Simulation summary

| formula | symmetry | functional | result |
|---|---|---|---|
| BaSr2LaRh | P4/mmm | DFT (r2SCAN) | nearest neighbours (La–Rh) 2.73 Å; nearest neighbours (Sr–Rh) 3.13 Å; nearest neighbours (Ba–Sr) 4.15 Å |
| Tl2Sr3O6 | Pbam | DFT (r2SCAN) | nearest neighbours (Tl–O) 2.07 Å; nearest neighbours (Sr–O) 2.47 Å |